DFT results

orthorhombic HoMoB₄ (Pbam, #55) (at 300 K) was studied in r2SCAN, where its frequency below which heat is carried in 100 nm grains (50%) equals 108 cm-1 and its frequency below which heat is carried in 100 nm grains (90%) equals 397 cm-1.
monoclinic BaSrSiS₄ (P2₁/m, #11) (at 300 K) was studied in r2SCAN+rVV10, where its frequency below which heat is carried in 100 nm grains (50%) equals 52 cm-1 and its frequency below which heat is carried in 100 nm grains (90%) equals 232 cm-1.
Within r2SCAN+rVV10, chalcopyrite MgSnSb₂ (at 300 K) is found to have a frequency below which heat is carried in 100 nm grains (50%) of 37 cm-1 and a frequency below which heat is carried in 100 nm grains (90%) of 79 cm-1.
tetragonal AcOBr (P4/nmm, #129) (at 600 K) was studied in r2SCAN, where its frequency below which heat is carried in 100 nm grains (50%) equals 65 cm-1 and its frequency below which heat is carried in 100 nm grains (90%) equals 329 cm-1.
Within r2SCAN+rVV10, monoclinic TlFeSe₂ (C2/m, #12) (at 300 K) is found to have a frequency below which heat is carried in 100 nm grains (50%) of 100 cm-1 and a frequency below which heat is carried in 100 nm grains (90%) of 267 cm-1.
Within r2SCAN, orthorhombic Sr₂YCu₂GaO₇ (Ima2, #46) (at 300 K) is found to have a frequency below which heat is carried in 100 nm grains (50%) of 82 cm-1 and a frequency below which heat is carried in 100 nm grains (90%) of 423 cm-1.
orthorhombic Bi₂O₂(SeO₄) (Ccce, #68) (at 300 K) was studied in r2SCAN, where its frequency below which heat is carried in 100 nm grains (50%) equals 81 cm-1 and its frequency below which heat is carried in 100 nm grains (90%) equals 309 cm-1.
cubic Cu₃CrSe₄ (P4̄3m, #215) (at 300 K) was studied in r2SCAN, where its frequency below which heat is carried in 100 nm grains (50%) equals 39 cm-1 and its frequency below which heat is carried in 100 nm grains (90%) equals 79 cm-1.
Within r2SCAN+U, orthorhombic Mn₂SnO₄ (Imma, #74) (at 600 K) is found to have a frequency below which heat is carried in 100 nm grains (50%) of 75 cm-1 and a frequency below which heat is carried in 100 nm grains (90%) of 216 cm-1.
Within r2SCAN+U, Ca2MnInO5 (P21) (at 300 K) is found to have a frequency below which heat is carried in 100 nm grains (50%) of 90 cm-1 and a frequency below which heat is carried in 100 nm grains (90%) of 315 cm-1.
Within r2SCAN, rhombohedral Ga₃VO₇ (R3m, #160) (at 300 K) is found to have a frequency below which heat is carried in 100 nm grains (50%) of 84 cm-1 and a frequency below which heat is carried in 100 nm grains (90%) of 258 cm-1.
Within r2SCAN, orthorhombic Y₂Cu₂O₅ (Pnma, #62) (at 300 K) is found to have a frequency below which heat is carried in 100 nm grains (50%) of 65 cm-1 and a frequency below which heat is carried in 100 nm grains (90%) of 182 cm-1.